When Ba2TaO4 (I4/mmm, no. 139) is calculated with Ziman's formula (on r2SCAN's electron-phonon coupling, with PBEsol's spin-orbit correction), the d ln ρe-ph/dT at T = 300 K (r2SCAN, SOC-corrected where applicable) is 0.424 % per K.